Formula & Case & Functional & Remark & Bulk energy of the parent phase with respect to monoclinic P21/c bulk [meV per cation] \\
\hline
unsupported 6-cation-layer (001) slab cleaved from ferroelectric o-HfO$_2$ (Pca21) & bulk polarization along c, both surfaces with 1 NH$_3$ adsorbed apiece per 26 Å² cell, surface polarity assigned as cleaved & LDA on r2SCAN+rVV10 geometries & not checked against measurements & 48.6 \\